an O vacancy in amorphous InGaZnO4 of low density (5.53 g/cm³) (168-atom sample no. 6) was studied in HSE06 (remark: a learned potential made the glass; not checked against measurements; the RPA puts such levels lower in energy; corrected for the glass's own relaxation), where its EC − ε(+2/0) with each charge state at its lowest-energy site equals 0.09 eV. Within HSE06, one H sitting in an O vacancy of amorphous Ga-Zn oxide having Ga:Zn = 1:2 (4-Zn environment, 3-site mean) (remark: a learned potential made the glass; not checked against measurements; the RPA puts such levels lower in energy; some of its traps are shallow in r2SCAN, and may ionise in a larger cell) is found to have a transition level ε(+/-) measured down from the CBM of -0.50 eV and a (+1/-1) charge transition level below the conduction band minimum, after any downhill hop in each charge state of -0.50 eV.